First-principles data

| Compound | Symmetry | Functional | Volume per atom [Å^3/atom] |
|---|---|---|---|
| SrCaMo2O8 | I-4 | DFT-PBE | 14.3 |